DFT results

When the etch reaction 1/2 Al2O3(s) + 3 Hacac(g) → Al(acac)3(g) + 1.5 H2O(g) of Al₂O₃ (bulk) (space group R-3c) is calculated with RPBE//r2SCAN+rVV10 (remark: only r2SCAN+rVV10 has a lab check's verdict), the overall reaction energy, normalised to the number of atoms removed is -0.36 eV.
We ran ωB97M-V//r2SCAN+rVV10 on the reaction Hf* + 4 Cl* + pyridine(g) → Hf vacancy + HfCl4(py)(g) (py = pyridine) at a top Hf atom (originally bonded to 4 O and 3 Cl) on chlorinated monoclinic HfO₂(1̄11) surface at a Cl coverage of 9.2 nm⁻² (1.31 nm² supercell) (remark: not checked against measurements; includes the strain of a crowded layer; may include a rearrangement of the surface) and found that its overall reaction energy, normalised to the number of atoms removed is 0.70 eV.